Computed values

* NbRuAl2 (P4/mmm): MACE-MPA-0 (machine-learned potential) elastic constant C44 94.92 GPa, Poisson's ratio (Hill average) 0.294, longitudinal speed of sound in a polycrystal 6.266 km/s, transverse speed of sound in a polycrystal 3.386 km/s, elastic Debye temperature 454.7 K
* Nb₃Sc₂Zn (P4/mmm, No. 123): PET-OMat-S (machine-learned potential) elastic constant C44 40.26 GPa, Poisson's ratio (Hill average) 0.401, longitudinal speed of sound in a polycrystal 4.604 km/s, transverse speed of sound in a polycrystal 1.870 km/s, elastic Debye temperature 235.8 K
* SrHfIrAl (F4̄3m, No. 216): BEEF-vdW elastic constant C44 20.76 GPa, median energy of the optical transitions 2.096 eV, Poisson's ratio (Hill average) 0.385, longitudinal speed of sound in a polycrystal 3.723 km/s, transverse speed of sound in a polycrystal 1.608 km/s, elastic Debye temperature 200.6 K
* CsLuSeTe (R3m, No. 160): PET-OMat-S (machine-learned potential) elastic constant C44 19.34 GPa, Poisson's ratio (Hill average) 0.247, longitudinal speed of sound in a polycrystal 3.037 km/s, transverse speed of sound in a polycrystal 1.761 km/s, elastic Debye temperature 177.5 K
* La₂YGa (P4/mmm, No. 123): PET-OMAD-S (machine-learned potential) elastic constant C44 25.56 GPa, Poisson's ratio (Hill average) 0.273, longitudinal speed of sound in a polycrystal 3.455 km/s, transverse speed of sound in a polycrystal 1.930 km/s, elastic Debye temperature 212.9 K
* AgMg₂GaS₄ (I4̄2m, No. 121): SevenNet-0 (machine-learned potential) elastic constant C44 25.70 GPa, highest zone-centre vibration of the computed cell 313.1 cm⁻¹, Poisson's ratio (Hill average) 0.348, longitudinal speed of sound in a polycrystal 4.916 km/s, transverse speed of sound in a polycrystal 2.376 km/s, elastic Debye temperature 280.8 K
* CaYTiPt₂ (I4̄m2, No. 119): PET-OMAD-S (machine-learned potential) elastic constant C44 16.00 GPa, Poisson's ratio (Hill average) 0.408, longitudinal speed of sound in a polycrystal 3.760 km/s, transverse speed of sound in a polycrystal 1.480 km/s, elastic Debye temperature 177.1 K
* GaAl2BAs4 (R3m): GFN1-xTB (tight binding) elastic constant C44 24.67 GPa, Poisson's ratio (Hill average) 0.334, Vickers hardness (empirical estimate) 4.483 GPa, longitudinal speed of sound in a polycrystal 5.154 km/s, transverse speed of sound in a polycrystal 2.573 km/s, elastic Debye temperature 316.1 K
* KCuI₂ (I4̄2d, No. 122): DFT (PBEsol) (remark: doubtful: it relaxed to a cell whose proportions differ from the given one's by over 8%) elastic constant C44 7.34 GPa
* W2MoGeC4 (P3m1): PET-OMat-S (machine-learned potential) elastic constant C44 33.29 GPa, Poisson's ratio (Hill average) 0.393, longitudinal speed of sound in a polycrystal 5.371 km/s, transverse speed of sound in a polycrystal 2.258 km/s, elastic Debye temperature 325.1 K
* PdS (P4₂/mmc, No. 131): PET-OMAD-S (machine-learned potential) elastic constant C44 13.57 GPa, highest zone-centre vibration of the computed cell 412.7 cm⁻¹, Poisson's ratio (Hill average) 0.420, longitudinal speed of sound in a polycrystal 4.538 km/s, transverse speed of sound in a polycrystal 1.689 km/s, elastic Debye temperature 216.4 K
* BaCoRhGe₂ (I4̄m2, No. 119): SevenNet-l3i5 (machine-learned potential) elastic constant C44 30.86 GPa, Poisson's ratio (Hill average) 0.299, longitudinal speed of sound in a polycrystal 3.657 km/s, transverse speed of sound in a polycrystal 1.959 km/s, elastic Debye temperature 235.7 K